Computed values

We ran MS-B86bl on a (010)-oriented orthorhombic Ag3BiTe4 surface (No. 31) (15.5 Å thick film) and found that its electronic DOS in a window of about ±0.2 eV centered on the Fermi energy is 0.521 states/eV per atom.
We ran HSE06 hybrid DFT on Bi substituting for Ge (BiGe) in trigonal La3GeS2 (No. 164) (1 out of 4) and found that its electronic DOS in a window of about ±0.4 eV centered on the Fermi energy is 0.320 states/eV per atom.
When a neutral W vacancy (VW) (site 1 of 2) in hexagonal W2Rh3Co3 (No. 187) (supercell size: 24 atoms) is calculated with AM05, the electronic DOS in a window of about ±0.4 eV centered on the Fermi energy is 1.165 states/eV per atom, the spin polarization near EF is -5.76 %, the total spin magnetic moment of the cell is 2.856 μ_B and the maximum site-projected spin moment is 0.364 μ_B.
When tetragonal LaAu2Zn2 (No. 139) is calculated with HSE06 hybrid DFT (remark: doubtful: it includes the strain energy of another functional's geometry), the ΔHf is -0.6 eV per atom.
When Mg substituting for Zn (MgZn) in chalcopyrite zinc tin phosphide (No. 122) (1 out of 8) is calculated with DD-r²SCANH, the theoretical largest eigenvalue gap in the neighborhood of the Fermi level is 1.668 eV and the theoretical gap between the highest occupied and lowest unoccupied levels is 1.668 eV. When ZnSnP2 (chalcopyrite, I-42d) is measured, the band gap is 1.45 eV (300 K, direct, undoped).
We ran DFT (PBEsol) on a (11-20)-oriented hexagonal LaPdP surface (No. 194) (8.5 Å thick film) and found that its CBM depth below vacuum is 3.2 eV.
When monoclinic Fe3Pt2Ni (No. 12) is calculated with LDA+SOC, the electronic DOS in a window of about ±0.2 eV centered on the Fermi energy is 0.868 states/eV per atom, the maximum site-projected spin moment is 2.647 μ_B and the highest atom-resolved orbital moment mL in absolute value is 0.061 μ_B.
We ran TM on a (11-20)-oriented rhombohedral BaMgCu2 surface (No. 166) (4.5 Å thick film) and found that its work function φ is 3.0 eV.